Computed values

According to r²SCAN+rVV10, In2ZrNb2S6 [R32] has an In 5s partial density of states at the Fermi level per eV per In atom of 0.045, an In 5p partial density of states at the Fermi level per eV per In atom of 0.083, a Zr 4d partial density of states at the Fermi level per eV per Zr atom of 1.14, a Nb 4d partial density of states at the Fermi level per eV per Nb atom of 1.24 and a S 3p partial density of states at the Fermi level per eV per S atom of 0.11. At the DFT (r2SCAN) level, NbMoRu [P4/nmm, #129] shows a Nb 4d partial density of states at the Fermi level per eV per Nb atom of 0.45, a Mo 4d partial density of states at the Fermi level per eV per Mo atom of 0.35 and a Ru 4d partial density of states at the Fermi level per eV per Ru atom of 0.92. According to DFT (r2SCAN), Sc2PtCuAl4 [Amm2] has a Sc 3d partial density of states at the Fermi level per eV per Sc atom of 0.58, a Pt 5d partial density of states at the Fermi level per eV per Pt atom of 0.098, a Cu 3d partial density of states at the Fermi level per eV per Cu atom of 0.062 and an Al 3p partial density of states at the Fermi level per eV per Al atom of 0.17. According to DFT (r2SCAN), CaNi4SbAs2 [P4/mmm] has a Ca 3d partial density of states at the Fermi level per eV per Ca atom of 0.31, a Ni 3d partial density of states at the Fermi level per eV per Ni atom of 0.76, a Sb 5s partial density of states at the Fermi level per eV per Sb atom of 0.036, a Sb 5p partial density of states at the Fermi level per eV per Sb atom of 0.40, an As 4s partial density of states at the Fermi level per eV per As atom of 0.040 and an As 4p partial density of states at the Fermi level per eV per As atom of 0.39. According to DFT (r2SCAN), CuAg5 [P4/mmm, #123] has a Cu 3d partial density of states at the Fermi level per eV per Cu atom of 0.079 and an Ag 4d partial density of states at the Fermi level per eV per Ag atom of 0.040. At the DFT (r2SCAN) level, Ca2Pd5Zn12 [R-3m, #166] shows a Ca 3d partial density of states at the Fermi level per eV per Ca atom of 0.49, a Pd 4d partial density of states at the Fermi level per eV per Pd atom of 0.23 and a Zn 3d partial density of states at the Fermi level per eV per Zn atom of 0.008. At the DFT (r2SCAN) level, Ba2IrAu3Sn4 [P-4m2] shows a Ba 5d partial density of states at the Fermi level per eV per Ba atom of 0.55, an Ir 5d partial density of states at the Fermi level per eV per Ir atom of 1.04, an Au 5d partial density of states at the Fermi level per eV per Au atom of 0.12, a Sn 5s partial density of states at the Fermi level per eV per Sn atom of 0.076 and a Sn 5p partial density of states at the Fermi level per eV per Sn atom of 0.52. At the DFT (r2SCAN) level, Pd3ScS4 [Pm-3n, #223] shows a Pd 4d partial density of states at the Fermi level per eV per Pd atom of 0.52, a Sc 3d partial density of states at the Fermi level per eV per Sc atom of 0.36 and a S 3p partial density of states at the Fermi level per eV per S atom of 0.32. According to DFT (r2SCAN), YbZnPb [P6_3mc, #186] has an Yb 5d partial density of states at the Fermi level per eV per Yb atom of 0.21, an Yb 4f partial density of states at the Fermi level per eV per Yb atom of 0.31, a Zn 3d partial density of states at the Fermi level per eV per Zn atom of 0.004, a Pb 6s partial density of states at the Fermi level per eV per Pb atom of 0.008 and a Pb 6p partial density of states at the Fermi level per eV per Pb atom of 0.12. According to DFT (r2SCAN), Ba2Rh3Ge [R-3m, #166] has a Ba 5d partial density of states at the Fermi level per eV per Ba atom of 0.18, a Rh 4d partial density of states at the Fermi level per eV per Rh atom of 0.51, a Ge 4s partial density of states at the Fermi level per eV per Ge atom of 0.018 and a Ge 4p partial density of states at the Fermi level per eV per Ge atom of 0.43. According to DFT (r2SCAN), La2Pt4CuSb3 [P-4m2, #115] has a La 5d partial density of states at the Fermi level per eV per La atom of 0.58, a La 4f partial density of states at the Fermi level per eV per La atom of 0.094, a Pt 5d partial density of states at the Fermi level per eV per Pt atom of 0.24, a Cu 3d partial density of states at the Fermi level per eV per Cu atom of 0.11, a Sb 5s partial density of states at the Fermi level per eV per Sb atom of 0.027 and a Sb 5p partial density of states at the Fermi level per eV per Sb atom of 0.28. According to DFT (r2SCAN), ZrFePd6 [P4/mmm, #123] has a Zr 4d partial density of states at the Fermi level per eV per Zr atom of 0.31, a Fe 3d partial density of states at the Fermi level per eV per Fe atom of 0.27 and a Pd 4d partial density of states at the Fermi level per eV per Pd atom of 0.20. According to DFT (r2SCAN), ScTaIr6 [P4/mmm, #123] has a Sc 3d partial density of states at the Fermi level per eV per Sc atom of 0.30, a Ta 5d partial density of states at the Fermi level per eV per Ta atom of 0.37 and an Ir 5d partial density of states at the Fermi level per eV per Ir atom of 0.69. According to DFT (r2SCAN), Y6GeSi2Se3 [C2/m, #12] has an Y 4d partial density of states at the Fermi level per eV per Y atom of 0.16, a Ge 4s partial density of states at the Fermi level per eV per Ge atom of 0.00, a Ge 4p partial density of states at the Fermi level per eV per Ge atom of 0.20, a Si 3p partial density of states at the Fermi level per eV per Si atom of 0.18 and a Se 4p partial density of states at the Fermi level per eV per Se atom of 0.043. According to r²SCAN+rVV10, La4As2TeSe [P2/m] has a Se 4p partial density of states at the Fermi level per eV per Se atom of 0.059. According to DFT (r2SCAN), Zr3NbC4 [Cmmm] has a Zr 4d partial density of states at the Fermi level per eV per Zr atom of 0.19, a Nb 4d partial density of states at the Fermi level per eV per Nb atom of 0.36 and a C 2p partial density of states at the Fermi level per eV per C atom of 0.16. At the DFT (r2SCAN) level, Sr2Ir2Al [C2/c] shows a Sr 4d partial density of states at the Fermi level per eV per Sr atom of 0.21, an Ir 5d partial density of states at the Fermi level per eV per Ir atom of 0.40 and an Al 3p partial density of states at the Fermi level per eV per Al atom of 0.38. According to r²SCAN+rVV10, Ag2ICl6 [C2/c] has an Ag 4d partial density of states at the Fermi level per eV per Ag atom of 0.62, an I 5p partial density of states at the Fermi level per eV per I atom of 0.073 and a Cl 3p partial density of states at the Fermi level per eV per Cl atom of 0.32. At the r²SCAN+rVV10 level, PtRh3Se8 [C2/m, #12] shows a Pt 5d partial density of states at the Fermi level per eV per Pt atom of 0.14, a Rh 4d partial density of states at the Fermi level per eV per Rh atom of 0.48 and a Se 4p partial density of states at the Fermi level per eV per Se atom of 0.45. At the DFT (r2SCAN) level, Y4CoRh3 [P4/mmm] shows an Y 4d partial density of states at the Fermi level per eV per Y atom of 0.30, a Co 3d partial density of states at the Fermi level per eV per Co atom of 0.17 and a Rh 4d partial density of states at the Fermi level per eV per Rh atom of 0.29. At the DFT (r2SCAN) level, BaNi3 [P6_3/mmc, #194] shows a Ba 5d partial density of states at the Fermi level per eV per Ba atom of 0.15 and a Ni 3d partial density of states at the Fermi level per eV per Ni atom of 0.99. At the DFT (r2SCAN) level, ZrRhP [P21/m] shows a Zr 4d partial density of states at the Fermi level per eV per Zr atom of 0.45, a Rh 4d partial density of states at the Fermi level per eV per Rh atom of 0.26 and a P 3p partial density of states at the Fermi level per eV per P atom of 0.076. At the DFT (r2SCAN) level, Mo3Zn3C [Fd-3m, #227] shows a Mo 4d partial density of states at the Fermi level per eV per Mo atom of 0.22, a Zn 3d partial density of states at the Fermi level per eV per Zn atom of 0.005 and a C 2p partial density of states at the Fermi level per eV per C atom of 0.028. At the DFT (r2SCAN) level, CuZn2GeSe4 [I-42m, #121] shows a Cu 3d partial density of states at the Fermi level per eV per Cu atom of 0.31, a Zn 3d partial density of states at the Fermi level per eV per Zn atom of 0.013, a Ge 4s partial density of states at the Fermi level per eV per Ge atom of 0.79, a Ge 4p partial density of states at the Fermi level per eV per Ge atom of 0.053 and a Se 4p partial density of states at the Fermi level per eV per Se atom of 0.57. According to DFT (r2SCAN), LaTi2Ir2 [I4/mmm, #139] has a La 5d partial density of states at the Fermi level per eV per La atom of 1.15, a La 4f partial density of states at the Fermi level per eV per La atom of 0.094, a Ti 3d partial density of states at the Fermi level per eV per Ti atom of 1.25 and an Ir 5d partial density of states at the Fermi level per eV per Ir atom of 0.21. At the DFT (r2SCAN) level, Sc9Te2 [Cmc21] shows a Sc 3d partial density of states at the Fermi level per eV per Sc atom of 0.74, a Te 5s partial density of states at the Fermi level per eV per Te atom of 0.005 and a Te 5p partial density of states at the Fermi level per eV per Te atom of 0.048. According to DFT (r2SCAN), HfNi5Pt6 [Cmmm, #65] has a Hf 5d partial density of states at the Fermi level per eV per Hf atom of 0.22, a Ni 3d partial density of states at the Fermi level per eV per Ni atom of 1.24 and a Pt 5d partial density of states at the Fermi level per eV per Pt atom of 0.48. According to DFT (r2SCAN), Y2Rh5AgGe2 [P4/mbm, #127] has an Y 4d partial density of states at the Fermi level per eV per Y atom of 0.30, a Rh 4d partial density of states at the Fermi level per eV per Rh atom of 0.43, an Ag 4d partial density of states at the Fermi level per eV per Ag atom of 0.045, a Ge 4s partial density of states at the Fermi level per eV per Ge atom of 0.030 and a Ge 4p partial density of states at the Fermi level per eV per Ge atom of 0.23. At the DFT (r2SCAN) level, IrGa2 [Cmcm] shows an Ir 5d partial density of states at the Fermi level per eV per Ir atom of 0.22, a Ga 4s partial density of states at the Fermi level per eV per Ga atom of 0.023 and a Ga 4p partial density of states at the Fermi level per eV per Ga atom of 0.11. At the DFT (r2SCAN) level, Sr2Pd3Ge5 [Ibam] shows a Sr 4d partial density of states at the Fermi level per eV per Sr atom of 0.28, a Pd 4d partial density of states at the Fermi level per eV per Pd atom of 0.21, a Ge 4s partial density of states at the Fermi level per eV per Ge atom of 0.055 and a Ge 4p partial density of states at the Fermi level per eV per Ge atom of 0.35. At the DFT (r2SCAN) level, TaNb3N [P2/m, #10] shows a Ta 5d partial density of states at the Fermi level per eV per Ta atom of 0.71, a Nb 4d partial density of states at the Fermi level per eV per Nb atom of 0.51 and a N 2p partial density of states at the Fermi level per eV per N atom of 0.096. According to DFT (r2SCAN), LaY2Cu [P4/mmm] has a La 5d partial density of states at the Fermi level per eV per La atom of 1.60, a La 4f partial density of states at the Fermi level per eV per La atom of 0.16, an Y 4d partial density of states at the Fermi level per eV per Y atom of 1.05 and a Cu 3d partial density of states at the Fermi level per eV per Cu atom of 0.13.